Calculated properties

Ru(0001) with adsorbed CHCHCHC(CH)CHC by r²SCAN+rVV10//rev-vdW-DF2 (remark: the same calculation in rev-vdW-DF2 missed its lab check) → formation energy (against CH4(g) and H2(g)) 6.51 eV